Within TM, BaPdP(100) surface (I4_1md) (4.4 Å slab) is found to have a WF of 2.00 eV.

Within r2SCAN+SOC, Hf substituting for Zr in ZrTa3C4 (Pmmm) (1 in 4) is found to have a substitution energy E_sub of -0.18 eV.